Calculated properties

## monoclinic zinc tungstate
PBE0 results
remark: the highest of several in any direction
ωLO(Γ): 928 cm⁻¹

## chalcopyrite ZnGeP2 in I-42d
revPBE+D3 results
remark: the highest of several in any direction
ωLO(Γ): 411 cm⁻¹

## aluminum nitride
BLYP results
remark: the highest of several in any direction
ωLO(Γ): 878 cm⁻¹
measured: zone-centre LO phonon = 916 cm⁻¹

## monoclinic magnesium tungstate
DFT (PBE) results
remark: the highest of several in any direction
ωLO(Γ): 885 cm⁻¹

## pyrophanite (manganese titanate)
DFT (PBEsol) results
remark: the highest of several in any direction
ωLO(Γ): 653 cm⁻¹

## rock salt europium telluride in No. 225
r2SCAN+rVV10 results
remark: the same as its TO mode, since it is a metal in this method
ωLO(Γ): 116 cm⁻¹
measured: EuTe (phase not stated): zone-centre LO phonon = 145 cm⁻¹ (1.8 K, resonant Raman scattering)

## YbTe in Fm-3m
revPBE+D3 results
remark: the same as its TO mode, since it is a metal in this method
ωLO(Γ): 131 cm⁻¹
measured: zone-centre LO phonon = 145 cm⁻¹ (IR)

## ErPO4 in I41/amd
DFT (PBE) results
remark: the highest of several in any direction
ωLO(Γ): 1141 cm⁻¹

## cubic cesium silver bismuth bromide
HSE06+D3 results
remark: the highest of several
ωLO(Γ): 187 cm⁻¹

## rubidium chlorate in No. 160
r2SCAN0 results
remark: the highest of several in any direction
ωLO(Γ): 1096 cm⁻¹

## NaCl-type ytterbium monosulfide
revPBE results
remark: the same as its TO mode, since it is a metal in this method
ωLO(Γ): 200 cm⁻¹
measured: zone-centre LO phonon = 276 cm⁻¹ (77 K, IR)

## CrSc3O6 in No. 148
hybrid DFT (HSE06) results
remark: the highest of several in any direction
ωLO(Γ): 750 cm⁻¹

## WOCl4 in I4
DFT (PBE) results
remark: the highest of several in any direction
ωLO(Γ): 890 cm⁻¹

## titanium trisulfide in No. 11
PBE0 results
remark: the highest of several in any direction
ωLO(Γ): 596 cm⁻¹

## zirconium trisulfide in No. 11
B3LYP results
remark: it relaxed far from the starting structure; the highest of several in any direction
ωLO(Γ): 536 cm⁻¹

## tetragonal bismuth oxybromide in No. 129
r2SCAN0 results
remark: the highest of several in any direction
ωLO(Γ): 555 cm⁻¹

## scheelite-type strontium molybdate in No. 88
r2SCANh results
remark: the highest of several in any direction
ωLO(Γ): 935 cm⁻¹

## calcite-type iron borate
hybrid DFT (HSE06) results
remark: the highest of several in any direction
ωLO(Γ): 1394 cm⁻¹

## titanium nitride
revTPSS results
remark: the same as its TO mode, since it is a metal in this method
ωLO(Γ): 545 cm⁻¹

## potassium triniobate in No. 63
hybrid DFT (HSE06) results
remark: the highest of several in any direction
ωLO(Γ): 1028 cm⁻¹

## cubic strontium titanate in No. 221
r2SCAN+D3 results
remark: the highest of several
ωLO(Γ): 785 cm⁻¹

## K2CrO4 in Pnma
r2SCAN0 results
remark: the highest of several in any direction
ωLO(Γ): 1039 cm⁻¹

## ilmenite nickel titanate in No. 148
PBE+U results
remark: the highest of several in any direction
ωLO(Γ): 745 cm⁻¹

## strontium hexaferrite in No. 194
PBE+U results
remark: the highest of several in any direction
ωLO(Γ): 646 cm⁻¹